At the r2SCAN+rVV10 level, CdH10N4O8S2 (P-1) shows an energy separation ΔE to the next valence band of 0.16 eV. According to DFT (r2SCAN), Ba2BrClH2 (P4mm) has an energy separation ΔE to the next valence band of 0.38 eV. According to r2SCAN+rVV10, C6H4N2O7 (P2_1) has an energy separation ΔE to the next valence band of 0.00 eV. According to DFT (r2SCAN), Bi14MoO24 (I4/m) has an energy separation ΔE to the next valence band of 0.00 eV. According to DFT (r2SCAN), AsCaZn (C2/m) has an energy separation ΔE to the next valence band of 1.90 eV. According to DFT (r2SCAN), Li3Sc3ZrSe8 (R-3m) has an energy separation ΔE to the next valence band of 0.00 eV. According to DFT (r2SCAN), CErF2Ho (P3m1) has an energy separation ΔE to the next valence band of 0.00 eV. At the r2SCAN+rVV10 level, C10H11ClN2OS (P-1) shows an energy separation ΔE to the next valence band of 0.08 eV. At the DFT (r2SCAN) level, BaGe2P2 (P42mc) shows an energy separation ΔE to the next valence band of 0.51 eV. According to DFT (r2SCAN), hexagonal KLiO4S has an energy separation ΔE to the next valence band of 0.00 eV. At the DFT (r2SCAN) level, O12RaSr3Ti4 (P4/mmm) shows an energy separation ΔE to the next valence band of 0.00 eV. According to DFT (r2SCAN), B2GaLi3O6 (P-1) has an energy separation ΔE to the next valence band of 0.07 eV. At the r2SCAN+rVV10 level, C11H8N2 (Cc) shows an energy separation ΔE to the next valence band of 0.00 eV. At the r2SCAN+rVV10 level, C22H32N6O6 (P-1) shows an energy separation ΔE to the next valence band of 0.21 eV. At the r2SCAN+rVV10 level, Br8In3PbTl3 (R-3m) shows an energy separation ΔE to the next valence band of 0.00 eV. According to r2SCAN+rVV10, AgPaSe3 (C2/m) has an energy separation ΔE to the next valence band of 0.11 eV. According to r2SCAN+rVV10, C12H10Cl2N2Zn (P-1) has an energy separation ΔE to the next valence band of 0.06 eV. According to r2SCAN+rVV10, As2Ge2Sr (P4_2mc) has an energy separation ΔE to the next valence band of 1.09 eV. At the DFT (r2SCAN) level, Ca4MgS5 (Immm) shows an energy separation ΔE to the next valence band of 0.00 eV. At the DFT (r2SCAN) level, monoclinic NiP2 (C2/c) shows an energy separation ΔE to the next valence band of 0.48 eV. At the DFT (r2SCAN) level, B2Cs2O6Ti (R-3m) shows an energy separation ΔE to the next valence band of 0.48 eV. According to DFT (r2SCAN), AgCd2O6Pa (C2/m) has an energy separation ΔE to the next valence band of 0.16 eV. According to DFT (r2SCAN), LiP7 (I4_1/acd) has an energy separation ΔE to the next valence band of 0.00 eV. At the DFT (r2SCAN) level, O2SeSm2 (P-3m1) shows an energy separation ΔE to the next valence band of 0.00 eV.